Simulation summary

| formula | method | Bader net charge Q_ads [e] | ΔWF on adsorption, 1.02 nm² per adsorbate [eV] | highest-frequency harmonic mode of the adsorbate [1/cm] |
|---|---|---|---|---|
| adsorbed cyclo-C(C)CHCHC(CC)CHCH on the (0001) surface of ruthenium | rev-vdW-DF2 | -1.46 | -0.71 | 3073 |